Pd2Au3AgIn3 in P-62m, neutral Au vacancy, 27-atom cell; r2SCAN+rVV10; density of states within about 0.4 eV of the Fermi level 0.345 states/eV per atom
TiNbAl₂ in P4/mmm, tantalum substituting for niobium, 1 out of 8; HISS+SOC; density of states within about 0.4 eV of the Fermi level 0.403 states/eV per atom
SrZr₂Pt₂ in I4/mmm, neutral strontium monovacancy, 25-atom simulation cell; OFR2; density of states within about 0.4 eV of the Fermi level 0.616 states/eV per atom
Ag4Al7 in P1, Zn substituting for Ag (site 2 of 4), 1 in 12; r2SCAN meta-GGA; density of states within about 0.4 eV of the Fermi level 0.281 states/eV per atom
Ta₂Mo₃CrC₆ in P3m1; HISS; density of states within about 0.4 eV of the Fermi level 0.315 states/eV per atom
ScPdNi₄ in F-43m; r2SCAN meta-GGA; density of states within about 0.4 eV of the Fermi level 1.167 states/eV per atom
Ba₂ScTiO₆ in Fm-3m; DFT-LDA; density of states within about 0.4 eV of the Fermi level 0.675 states/eV per atom; largest spin moment on one atom 0.000 μB
InAu2Sb in Pmmn, Pb substituting for In, 25% Pb; DFT (PBEsol); density of states within about 0.4 eV of the Fermi level 0.391 states/eV per atom